Calculated properties

When orthorhombic ordered SnS0.6Se0.4 in Immm is calculated with PBEsol, the formation energy is -0.46 eV/atom.
When NaTiFeBiO6 in R3 is calculated with OFR2 (remark: doubtful: it includes the strain energy of another functional's geometry), the energy of mixing ΔE_mix (reference states: NaFe2BiO6 and NaTi2BiO6, both in space group R3) is 51.17 meV per atom.
We ran PBEsol+SOC on orthorhombic VCo2 in Immm and found that its calculated energy band gap is 0.00 eV.
We ran MACE-MPA-0 (machine-learned potential) on NbNi5 in Cmmm and found that its atomic volume is 12.0 Å^3/atom.
We ran ωB97X on rhombohedral BeHgS2 in R3m and found that its calculated Eg^dir is 6.451 eV.
When hexagonal Ca3Si5 in P-62m is calculated with r²SCAN, the calculated energy band gap is 0.00 eV.
When orthorhombic Ti2MoWGe4Si4 in C222 is calculated with PBEsol, the bulk modulus B is 166 GPa.
We ran r²SCAN+D3(BJ)-ATM on monoclinic ordered HfS1.5Se0.5 in Pm (-0.75% biaxial strain in the (100) plane) and found that its atomic volume is 23.1 Å^3/atom.
When tetragonal Fr5HF4 in I4/m is calculated with PBEsol, the bulk modulus B is 21 GPa.
When GaAl2As3 in Imm2 (at 2 GPa) is calculated with PBEsol, the atomic volume is 22.4 Å^3/atom.
When cubic CuZnGe in F-43m is calculated with SevenNet-l3i5 (machine-learned potential) (remark: without LO-TO splitting), the highest Γ-point phonon frequency is 188 cm-1.
We ran MACE-MPA-0 (machine-learned potential) on TiTa2Ru5Al2 in P4/mmm and found that its atomic volume is 14.7 Å^3/atom.